Formula & Symmetry & Case & Functional & Remark & Result \\
\hline
elementary step CH$_3$C(CH)NCHCHNC(CH$_3$)CH$_3$* → CH$_3$C(CH)NCHCHNC(CH$_2$)CH$_3$* + H* at the Al/Ni-terminated (110) surface of NiAl & - & - & RPBE//rev-vdW-DF2 & - & forward barrier E$_a$,fwd, referenced to the adsorbed reactant 1.28 eV \\
zinc-blende AlP & F-43m & C on Al's site, charge +1 & r²SCAN & - & C displacement from the ideal lattice site 0.00 Å \\
amorphous Al$_2$O$_3$ with 7.2×10¹⁴ OH/cm² & - & full inhibitor layer of chlorotrimethylsilane (bound by SiMe3Cl + H* → SiC3H9* + HCl), 1.11 nm² cell, 2.7 molecules per nm² & HSE06-D3(BJ)//r²SCAN+rVV10 & r2SCAN+rVV10 missed its lab check on layers' densities and losses; one patch of a glass that a learned potential made; the slab has a lower form & reaction energy per molecule, averaged over the layer -0.43 eV; energy change on re-adsorption of the most loosely bound inhibitor molecule -0.38 eV \\
O-doped Σ3 (112)[1-10] symmetric tilt grain boundary of fcc Rh & - & substituting for Rh 0.2 Å from the boundary plane, one solute atom per 0.71 nm² & r²SCAN & this method missed its lab check; the solute relaxes over 1 Å off that site & solute trapping energy relative to an interstitial site in bulk Rh, negative if trapped -0.60 eV \\
NiSi on Ni/Si-terminated NiSi(111) (thermal ALD, pulse order: Ni(Me-amd)2, SiH$_2$Cl$_2$) & - & doses: 10 Pa for 2 s then 100 Pa for 10 s, with 5 s purges, Me-amd: N,N'-dimethylacetamidinate & a mean-field microkinetic model on rev-vdW-DF2 (worse than guessing on published processes) & this model missed its lab check; growth from the precursor alone may be false; the precursor already loosens a ligand as it lands; the model has no sink for the precursor's carbon, so any that stays limits growth; by-products leave only because the model's crowding weakens their binding; unlimited, CVD-like growth from an endless supply of gas, off the film's composition, with solid C favoured & net areal density of Ni atoms added per cycle at 200 °C 3.6 atoms/nm²; net areal density of Si atoms added per cycle at 200 °C 0.00 atoms/nm²; net areal density of Ni atoms added per cycle at 300 °C 410 atoms/nm²; net areal density of Si atoms added per cycle at 300 °C 0.00 atoms/nm²; net areal density of Ni atoms added per cycle at 400 °C 2600 atoms/nm²; net areal density of Si atoms added per cycle at 400 °C 0.0057 atoms/nm² \\
gas-phase reaction RuF → Ru + F & - & - & a collision-limit estimate on PBE0-D3(BJ) & not checked against measurements; spin-orbit coupling is treated only roughly & upper bound on log10(k∞/s⁻¹) at 200 °C -28.0; upper bound on log10(k∞/s⁻¹) at 300 °C -20.4; upper bound on log10(k∞/s⁻¹) at 400 °C -15.1 \\
Pt(111)/a-Al$_2$O$_3$/Pt(111) & - & mean line of the regular Al atoms 3 to 5.5 Å from the metal in the amorphous Al2O3 in a stack & r²SCAN ΔSCF & one small model of the interface; the oxide's binding energies are probably too high & XPS binding energy of Al 2p with respect to the Fermi level, calibrated to a single experimental line 73.94 eV \\
FeAl & Pm-3m & cleavage on the (100) plane, cut between atomic planes 1.42 Å apart, with Fe outermost on one side and Al on the other & r²SCAN & a lower, probably false magnetic state was set aside & surface broken bond density D$_b$ 74.4 per nm²; longitudinal modulus along the plane normal 299 GPa \\
anatase titania & I4$_1$/amd, #141 & ruthenium at an interstitial site & HSE06 + a hydrogenic model with r²SCAN's band mass & a lower state may be missing; less sure for a partly filled d or f shell; the host's gap is unsure; this method missed its lab check & (+1/+2) defect level above the top of the valence band 3.67 eV; (+1/+2) defect level below the bottom of the conduction band 0.02 eV; (0/+1) defect level above the top of the valence band 3.68 eV; (0/+1) defect level below the bottom of the conduction band 0.00 eV \\
AlMe3 adsorbed on bare amorphous InGaZnO4 & - & coverage 0.86 per nm², reacted: split into AlC2H6 (on O and Zn) and CH3 (on In), 1 Al-C bond opened & ωB97M-V//r²SCAN+rVV10 & not checked against measurements; one small patch, and a learned potential made the glass; counts from the monomer, though the vapour can be largely dimers; other products may be lower & ΔE$_{ads}$, reactive, from the gas phase (exothermic < 0) -3.83 eV \\
single Ta atom on freestanding pristine monolayer 1H-WS$_2$ & - & - & HSE06+rVV10 on r²SCAN+rVV10 geometries & not checked against measurements; a trap on the path costs more to leave; assumes that the spin changes freely & cross-layer diffusion barrier starting at the landing site 1.57 eV \\
Yb-doped zinc-blende AlN (4.17% of cations replaced) & - & stress-free, one quasi-random Al46Yb2N48 cell & r²SCAN+rVV10 & - & V per cation 21.26 Å³ \\
the gas-phase ion-pair formation e⁻ + AlMe3 → AlMe2⁺ + CH3⁻ + e⁻ & - & - & ωB97M-V//ωB97X-D3(BJ) & not checked against measurements & thermodynamic threshold (T = 0 K) 9.57 eV \\
the gas-phase dissociative electron attachment e⁻ + BMe2(StBu) → BMe(StBu) + CH3⁻ & - & - & ωB97M-V//ωB97X-D3(BJ) & not checked against measurements & thermodynamic threshold (T = 0 K) 4.21 eV \\
amorphous mixed oxide of indium, gallium and zinc in the atomic proportions 1:2:1 & - & O atom (bonded to 1 In, 2 Ga and 1 Zn; 3.74 Å from the defect) at interstitial H (charge +1; as a hydroxyl; nearest metals Zn at 2.5 Å, Zn at 2.5 Å, Zn at 2.5 Å, Ga at 3.2 Å and Ga at 3.2 Å) & LAK on r²SCAN geometries & such values missed their lab check; a learned potential made the glass & C_Q(¹⁷O) 1.21 MHz \\
BN monolayer on a polar CuInP$_2$Se$_6$ monolayer & - & √7×√7 on 1×1 cells, rotated by 19°, the polar layer strained to fit, as the polar layer's dipole switches from away from BN to toward it & rev-vdW-DF2 with spin-orbit coupling & not checked against measurements & VBO change (BN edge minus polar-layer edge) -0.278 eV; average ESP shift at BN sites relative to polar-layer sites 0.325 V \\
amorphous mixed oxide of indium, gallium and zinc in the atomic proportions 1:1:2 & - & O atom (bonded to 2 In and 1 Ga; 3.55 Å from the defect) at an O vacancy (charge +2; the missing O was bonded to 1 In, 1 Ga and 2 Zn; nearest metals Zn at 2.4 Å, In at 2.4 Å, Zn at 2.6 Å, Ga at 2.8 Å and Ga at 3.6 Å) & LAK on r²SCAN geometries & such values missed their lab check; a learned potential made the glass; includes a lasting rearrangement of the glass & C_Q(¹⁷O) 4.65 MHz \\
porous organosilicate glass (SiCOH) with a CH3:Si ratio of 2:3 (Si$_{27}$C$_{18}$O$_{45}$H$_{54}$ model) & - & reaction Si-O + HCl → Si-Cl + H-O of one molecule with one Si-O bond, at one 1.62 Å bond picked as typical, with the attacked Si bonded to 3 O and 1 C, and the leaving O to 2 Si at an angle of 141° to the bond & r²SCAN+rVV10 & this method missed its lab check on reaction energies; the glass is a bond-switching model & reaction energy ΔE referenced to the isolated molecule and the bare glass, negative if favorable 0.31 eV \\
reactant complex of the gas-phase reaction Hf(CH3O)(MeCp)2(CH3) + Si(OH)(NH2)3 → Hf(OSi(NH2)3)(MeCp)2(CH3) + CH3OH & - & singlet; second reactant: a molecular model of a silanol on nitride; surface modeled: silicon nitride & r²SCAN-D4//ωB97X-D3(BJ) & not checked against measurements & H − H(separated reactants) at 298 K -39.0 kJ/mol \\
(101) face of alpha-cristobalite SiO$_2$ carrying 4.9 hydroxyls per square nanometre as single silanols & - & N atom (in H2MgN; bonded to 2 H and Mg) of the adsorbed product of the step O-Mg(C5H5)* + NH3 → O-Mg(NH2)* + CpH (earlier: MgCp2 binds at O-H and loses Cp as CpH), coverage 0.61 per nm² & r²SCAN+rVV10 & the product may have lower forms & internuclear distance of the nitrogen-hydrogen bond 1.01 Å; internuclear distance of the nitrogen-magnesium bond 1.90 Å; height z (z = 0 at the top heavy atom of the adsorbate-free surface) 2.7 Å \\
TiO$_2$ (anatase, 8 f.u.) with Ti partially replaced by 2 Sc and 1 Mo & - & lowest arrangement found, stress-free, space group Cm, the ideal anatase cell's axes a ≤ b, single domain at 0 K and fixed strain & GGA-PBEsol & the same calculation in r2SCAN+rVV10 missed its lab check; a very soft mode makes the permittivity uncertain along one axis; functionals disagree over twofold along one direction; the cell is polar, so this may be a frozen ferroelectric's response & mean static relative permittivity 103; static relative permittivity along the a axis 210; ε$_b$(0) 74.2; total (ionic + electronic) dielectric constant in the c direction 24.1 \\
monoclinic hafnium dioxide & P2$_1$/c, #14 & cobalt at an interstitial site, net spin 0 μB at charge -1 and 1 μB at charge -2 & HISS & a lower electronic state was found; one charge is never the lowest (negative U); such values missed their lab check & E$_{rel}$ (q = -1, from the q = -2 geometry) 3.08 eV \\
w-aluminum nitride & - & argon at an interstitial site & G0W0@r²SCAN + r²SCAN relaxation energies & the carriers may be the host's own; a lower state may be missing; not converged with the cell's size; an unsure finite-size correction; the host's gap may be too narrow; not checked against measurements & (+1/+2) defect level above the top of the valence band 1.58 eV \\
dissociative electron ionisation of an isolated MnF$_3$ molecule giving neutral MnF$_2$, F⁺ and 2 outgoing electrons & - & - & PBE0-D3(BJ)//ωB97X-D3(BJ) & not checked against measurements & thermodynamic threshold (T = 0 K) 20.53 eV \\